Computed values

We ran optB88-vdW on Ti12Al3InN4 (titanium aluminum indium nitride) [Im-3m, No. 229] (remark: doubtful: it includes the strain energy of another functional's geometry) and found that its enthalpy of mixing ΔH_mix from the Pm-3m end members Ti3AlN and Ti3InN is 1.317 meV per atom.